DFT results

## orthorhombic RbMgTiF$_6$ (Imma)
HSE06 results
sizes of the largest moments within atomic spheres (Ti): 0.72 μB

## orthorhombic K$_2$NiVS$_4$ (Fddd)
HSE06 results
sizes of the largest moments within atomic spheres (Ni): 0.92 μB
sizes of the largest moments within atomic spheres (V): 0.17 μB

## TlMn3I8 (R-3m)
HSE06 results
sizes of the largest moments within atomic spheres (Mn): 4.63 μB
sizes of the largest moments within atomic spheres (Tl): 0.12 μB

## Na2Cr(AsO4)(CO3) (P21/m)
HSE06 results
sizes of the largest moments within atomic spheres (Cr): 2.48 μB